{"formula": "In-Ga-Zn oxide (amorphous, 1:2:1 metal atomic ratio)", "case": "Ga atom (bonded to 5 O at 1.87 to 2.17 Å), defect-free, quenched sample 1", "xc": "r2SCAN", "remark": "such values missed their lab check; a learned potential made the glass", "⁷¹Ga NMR quadrupolar coupling parameter C_Q [MHz]": 6.5, "electric field gradient asymmetry parameter": 0.57}